Compound, System, Method, Remark, Shortest bond length Ti-N [Å], Longest bond length Ti-N [Å], Bond length Ti-N (to the adsorbate) [Å]
clean TiN(100) surface, "surface Ti atom (bonded to 5 N, and to N of the adsorbate; 0.2 Å above the adsorbate-free surface's top heavy atom) beside the adsorbed product of the step NH3 → NH2* + H* (NH3 dissociates at a bond to H), coverage 0.86 per nm²", r²SCAN+rVV10, the program warned about the relaxation's electronic state; the product may have lower forms, 2.13, 2.36, 1.91